crystal	space group	system	method	remark	result	measured
NiAu2	I4/mmm	silver replacing gold (Ag_Au), sublattice concentration 1/18	PBEsol	-	substitution energy 0.08 eV	-
SnO2	Pnma	(001) surface, 11.3 Å film	HISS	-	calculated bandgap energy 4.00 eV	bulk SnO2 (tetragonal): band gap 3.6 eV (bulk value)
ZnCr2SnO6	R3	N substituting for O (site 2 of 2), 1 in 24	HSE06	doubtful: it includes the strain energy of another functional's geometry	substitution energy 4.59 eV	-
BaPt2CuAu2	Cccm	-	PET-OMAD-S (machine-learned potential)	-	G_VRH 43.23 GPa; polycrystalline Young's modulus (Hill) 115.5 GPa; highest Γ-point phonon frequency of the simulation cell 206.2 cm^-1; BaPt2Au3–BaPt2Cu3 mixing energy (P6/mmm endmembers as reference) -9.073 meV atom⁻¹; Voigt-Reuss-Hill Poisson ratio ν_VRH 0.336; vL (polycrystal) 3.523 km/s	-